Task: estimate the G₀W₀@HSE06 with spin-orbit coupling result for Sn5In3Li3 (space group P-43m) (start: HSE06).
Answer: energy margin of the topological classification (G0W0) 0.57 eV, signed inversion gap at the G0W0 level (negative when bands are inverted) -0.57 eV and persistent inversion energy in the single-shot GW approximation -0.57 eV

Q: What does r2SCAN give for Pt3NiMn4 (space group I4/mmm)?
A: The ΔE_f is -0.63 eV per atom.